Calculated properties

According to BLYP, orthorhombic aluminum tungstate (remark: the highest of several in any direction) has a LO phonon at Γ of 998 cm⁻¹.